Calculated properties

* MgZn7Se8 (space group F-43m), In on Zn's site, an ordered alloy, on the 4b site with 4 Se neighbours at a mean 2.47 Å: r2SCAN meta-GGA minimum In–Se interatomic distance in charge state +1 2.57 angstrom, off-centre displacement of the In atom at charge +1 0.01 angstrom